Calculated properties

When an In atom (bonded to 5 O; to 6 O without the defect; 3.92 Å from the defect) at an O vacancy holding one H (charge +1; as H on metal; the missing O was bonded to 3 In and 1 Zn; nearest metals In at 1.9 Å, In at 2.3 Å, In at 2.3 Å, Zn at 2.7 Å and In at 3.3 Å) in amorphous In-Zn mixed oxide with a molar In-to-Zn ratio of 2:1 is calculated with HSE06 on r²SCAN geometries (remark: such values missed their lab check, which had only other elements; a learned potential made the glass), the ¹¹⁵In quadrupole coupling C_Q (eQV_zz/h) is -298 MHz.
We ran LAK on r²SCAN geometries on an In atom (bonded to 4 O; to 5 O without the defect; 3.54 Å from the defect) at an O vacancy holding two H (charge +2; as one H on metal and a hydroxyl; the missing O was bonded to 1 In, 1 Ga and 1 Zn; nearest metals Ga at 1.7 Å, In at 2.3 Å, Zn at 2.4 Å, In at 3.3 Å and Zn at 3.4 Å) in amorphous mixed oxide of indium, gallium and zinc in the atomic proportions 2:1:2 (remark: such values missed their lab check, which had only other elements; a learned potential made the glass) and found that its ¹¹⁵In quadrupole coupling C_Q (eQV_zz/h) is 269 MHz.
When an In atom (bonded to 6 O; 2.73 Å from the defect) at interstitial H (charge -1; as a hydroxyl; nearest metals In at 2.5 Å, In at 2.6 Å, In at 2.7 Å, In at 2.9 Å and In at 3.0 Å) in glassy In$_2$O$_3$ is calculated with DFT-r2SCAN (remark: such values missed their lab check, which had only other elements; a learned potential made the glass; it may ionize in a larger cell; metals trap two of the electrons, and in HSE06 such forms are almost never as stable as charge +1), the ¹¹⁵In quadrupole coupling C_Q (eQV_zz/h) is -162 MHz and the electric-field-gradient (EFG) asymmetry η is 0.81.
We ran HSE06 on r²SCAN geometries on an In atom (bonded to 6 O; 2.48 Å from the defect) at interstitial H (charge +1; as a hydroxyl; nearest metals In at 2.5 Å, Zn at 2.5 Å, Zn at 2.5 Å, Ga at 2.8 Å and Zn at 3.1 Å) in glassy InGaZnO$_4$ (remark: such values missed their lab check, which had only other elements; a learned potential made the glass) and found that its ¹¹⁵In quadrupole coupling C_Q (eQV_zz/h) is 268 MHz.
When an In atom (bonded to 6 O; to 5 O without the defect; 2.77 Å from the defect) at interstitial H (charge -1; as a hydroxyl; nearest metals In at 2.5 Å, In at 2.6 Å, In at 2.6 Å, In at 2.8 Å and In at 2.9 Å) in amorphous In-Zn mixed oxide with a molar In-to-Zn ratio of 5:1 is calculated with HSE06 on r²SCAN geometries (remark: such values missed their lab check, which had only other elements; a learned potential made the glass; it may ionize in a larger cell; metals trap two of the electrons, and in HSE06 such forms are almost never as stable as charge +1; the sign means little, as η is near 1), the ¹¹⁵In quadrupole coupling C_Q (eQV_zz/h) is 356 MHz.
When an In atom (bonded to 6 O; 2.91 Å from the defect) at interstitial H (charge +1; as a hydroxyl; nearest metals Ga at 2.4 Å, In at 2.6 Å, Ga at 2.9 Å, In at 2.9 Å and In at 3.1 Å) in amorphous In-Ga mixed oxide with a molar In-to-Ga ratio of 2:1 is calculated with LAK on r²SCAN geometries (remark: such values missed their lab check, which had only other elements; a learned potential made the glass), the ¹¹⁵In quadrupole coupling C_Q (eQV_zz/h) is 243 MHz.
We ran HSE06 on r²SCAN geometries on an In atom (bonded to 5 O; 3.94 Å from the defect) at an O vacancy holding one H (charge +1; as H on metal; the missing O was bonded to 3 In and 1 Zn; nearest metals In at 2.2 Å, In at 2.3 Å, Zn at 2.7 Å, In at 2.7 Å and Zn at 3.6 Å) in amorphous In-Ga-Zn oxide (In:Ga:Zn = 10:1:1) (remark: such values missed their lab check, which had only other elements; a learned potential made the glass) and found that its ¹¹⁵In quadrupole coupling C_Q (eQV_zz/h) is 189 MHz.
When an In atom (bonded to 5 O; 2.77 Å from the defect) at an O vacancy (charge +2; the missing O was bonded to 2 In and 1 Ga; nearest metals In at 2.3 Å, Ga at 2.6 Å, In at 2.8 Å, Zn at 3.0 Å and In at 3.8 Å) in amorphous mixed oxide of indium, gallium and zinc in the atomic proportions 4:1:1 is calculated with HSE06 on r²SCAN geometries (remark: such values missed their lab check, which had only other elements; a learned potential made the glass), the ¹¹⁵In quadrupole coupling C_Q (eQV_zz/h) is 479 MHz.
We ran LAK on r²SCAN geometries on an In atom (bonded to 6 O and 1 H; to 6 O without the defect; 2.02 Å from the defect) at interstitial H (charge -1; as H on metal; nearest metals Ga at 1.5 Å, In at 2.0 Å, In at 2.8 Å, Ga at 3.1 Å and In at 3.5 Å) in amorphous In-Ga mixed oxide with a molar In-to-Ga ratio of 1:1 (remark: such values missed their lab check, which had only other elements; a learned potential made the glass; usually not the lowest form at this charge) and found that its ¹¹⁵In quadrupole coupling C_Q (eQV_zz/h) is 192 MHz.
When an In atom (bonded to 5 O; 2.86 Å from the defect) at interstitial H (charge -1; as H on metal; nearest metals Ga at 1.6 Å, In at 2.1 Å, In at 2.9 Å, Zn at 3.4 Å and Ga at 3.7 Å) in amorphous mixed oxide of indium, gallium and zinc in the atomic proportions 2:1:3 is calculated with DFT-r2SCAN (remark: such values missed their lab check, which had only other elements; a learned potential made the glass; usually not the lowest form at this charge; includes a lasting rearrangement of the glass; the sign means little, as η is near 1), the ¹¹⁵In quadrupole coupling C_Q (eQV_zz/h) is -248 MHz and the electric-field-gradient (EFG) asymmetry η is 0.98.
We ran HSE06 on r²SCAN geometries on an In atom (bonded to 5 O; 2.68 Å from the defect) at interstitial H (charge -1; as a hydroxyl; nearest metals In at 2.4 Å, In at 2.7 Å, In at 2.7 Å, In at 3.0 Å and Ga at 3.2 Å) in amorphous In-Ga-Zn oxide (In:Ga:Zn = 3:1:1) (remark: such values missed their lab check, which had only other elements; a learned potential made the glass; the structure isn't a minimum in HSE06; it may ionize in a larger cell; metals trap two of the electrons, and in HSE06 such forms are almost never as stable as charge +1) and found that its ¹¹⁵In quadrupole coupling C_Q (eQV_zz/h) is 271 MHz.
We ran DFT-r2SCAN on an In atom (bonded to 5 O; to 6 O without the defect; 3.96 Å from the defect) at an O vacancy (charge +2; the missing O was bonded to 2 Ga and 1 Zn; nearest metals Zn at 2.0 Å, Ga at 2.4 Å, Ga at 3.0 Å, Zn at 3.5 Å and In at 3.6 Å) in amorphous mixed oxide of indium, gallium and zinc in the atomic proportions 1:4:1 (remark: such values missed their lab check, which had only other elements; a learned potential made the glass) and found that its ¹¹⁵In quadrupole coupling C_Q (eQV_zz/h) is 170 MHz and its electric-field-gradient (EFG) asymmetry η is 0.18.
We ran LAK on r²SCAN geometries on an In atom (bonded to 6 O; to 5 O without the defect; 3.89 Å from the defect) at an O vacancy holding two H (charge +2; as one H on metal and a hydroxyl; the missing O was bonded to 2 In and 2 Zn; nearest metals In at 1.9 Å, Zn at 2.1 Å, Zn at 2.2 Å, In at 2.6 Å and Zn at 3.7 Å) in amorphous mixed oxide of indium, gallium and zinc in the atomic proportions 5:1:3 (remark: such values missed their lab check, which had only other elements; a learned potential made the glass) and found that its ¹¹⁵In quadrupole coupling C_Q (eQV_zz/h) is 343 MHz.
When an In atom (bonded to 6 O; 3.45 Å from the defect) at an O vacancy with one H 2.6 Å away (charge -1; as H on metal; the missing O was bonded to 3 In; the metals nearest to the vacant site are In at 1.5 Å, In at 2.0 Å, In at 2.3 Å, Ga at 3.1 Å and Zn at 3.2 Å) in amorphous mixed oxide of indium, gallium and zinc in the atomic proportions 2:3:1 is calculated with HSE06 on r²SCAN geometries (remark: such values missed their lab check, which had only other elements; a learned potential made the glass; metals trap two of the electrons, and in HSE06 such forms are almost never as stable as charge +1), the ¹¹⁵In quadrupole coupling C_Q (eQV_zz/h) is 267 MHz.
We ran HSE06 on r²SCAN geometries on an In atom (bonded to 6 O; 3.96 Å from the defect) at an O vacancy (charge 0; the missing O was bonded to 3 Ga; nearest metals Ga at 1.9 Å, Ga at 2.2 Å, Ga at 2.4 Å, Ga at 2.6 Å and Ga at 3.9 Å) in amorphous In-Ga oxide (In:Ga = 1:5) (remark: such values missed their lab check, which had only other elements; a learned potential made the glass) and found that its ¹¹⁵In quadrupole coupling C_Q (eQV_zz/h) is -208 MHz.
We ran r²SCAN with semicore states on an In atom (bonded to 5 O at 2.05 to 2.33 Å) in amorphous mixed oxide of indium, gallium and zinc in the atomic proportions 1:2:1 (pristine, quenched model 6) (remark: such values missed their lab check, which had only other elements; a learned potential made the glass) and found that its ¹¹⁵In quadrupole coupling C_Q (eQV_zz/h) is -188 MHz.